Simulation summary

Within DFT-PBE, Sn2Ge7Si in R3m is found to have a polycrystalline shear modulus in the Voigt-Reuss-Hill approximation of 36.25 GPa, an E_Hill of 88.74 GPa, a single-crystal elastic constant C11 of 104.8 GPa, a single-crystal elastic constant C12 of 30.42 GPa, a single-crystal elastic constant C13 of 24.29 GPa and a single-crystal elastic constant C33 of 114.4 GPa. elpasolite-type Cs2AgInF6 was studied in MACE-MPA-0 (machine-learned potential), where its polycrystalline shear modulus in the Voigt-Reuss-Hill approximation equals 8.85 GPa, its E_Hill equals 24.52 GPa, its single-crystal elastic constant C11 equals 43.70 GPa, its single-crystal elastic constant C12 equals 31.20 GPa, its single-crystal elastic constant C44 equals 11.18 GPa and its VRH Poisson's ratio equals 0.385. Ag2CaO2 in C2/c was studied in MACE-MPA-0 (machine-learned potential), where its polycrystalline shear modulus in the Voigt-Reuss-Hill approximation equals 10.88 GPa, its E_Hill equals 29.73 GPa, its VRH Poisson's ratio equals 0.366, its polycrystalline P-wave velocity equals 3.189 km s⁻¹, its polycrystalline transverse sound velocity equals 1.466 km s⁻¹ and its Debye temperature (elastic) equals 184.7 K. MnFe2Co9 in P4/mmm, No. 123 was studied in PET-OMat-S (machine-learned potential), where its polycrystalline shear modulus in the Voigt-Reuss-Hill approximation equals 79.61 GPa, its E_Hill equals 196.1 GPa, its single-crystal elastic constant C11 equals 174.2 GPa, its single-crystal elastic constant C12 equals 93.15 GPa, its single-crystal elastic constant C13 equals 94.75 GPa and its single-crystal elastic constant C33 equals 182.2 GPa. Ru2IrNi in P-6m2 was studied in PET-OMat-S (machine-learned potential), where its polycrystalline shear modulus in the Voigt-Reuss-Hill approximation equals 128.5 GPa, its E_Hill equals 333.7 GPa, its single-crystal elastic constant C11 equals 476.3 GPa, its single-crystal elastic constant C12 equals 181.5 GPa, its single-crystal elastic constant C13 equals 172.9 GPa and its single-crystal elastic constant C33 equals 474.3 GPa. Within SevenNet-0 (machine-learned potential), TaMoIrCo5 in Amm2, No. 38 is found to have a polycrystalline shear modulus in the Voigt-Reuss-Hill approximation of 51.49 GPa, an E_Hill of 144.2 GPa, a VRH Poisson's ratio of 0.400, a polycrystalline P-wave velocity of 4.901 km s⁻¹, a polycrystalline transverse sound velocity of 2.002 km s⁻¹ and a Debye temperature (elastic) of 292.0 K. TaWNb in Amm2, No. 38 was studied in MACE-MPA-0 (machine-learned potential), where its polycrystalline shear modulus in the Voigt-Reuss-Hill approximation equals 62.04 GPa, its E_Hill equals 171.3 GPa, its VRH Poisson's ratio equals 0.381, its polycrystalline P-wave velocity equals 4.715 km s⁻¹, its polycrystalline transverse sound velocity equals 2.071 km s⁻¹ and its Debye temperature (elastic) equals 268.0 K. In the lab, TaWNb (bcc, Im-3m) shows a Young's modulus of 316.7 GPa (film, nanoindentation). Within SevenNet-0 (machine-learned potential), Sr2ScNbO6 in P4/mmm, No. 123 is found to have a polycrystalline shear modulus in the Voigt-Reuss-Hill approximation of 77.26 GPa, an E_Hill of 196.9 GPa, a single-crystal elastic constant C11 of 296.9 GPa, a single-crystal elastic constant C12 of 77.94 GPa, a single-crystal elastic constant C13 of 74.86 GPa and a single-crystal elastic constant C33 of 262.9 GPa.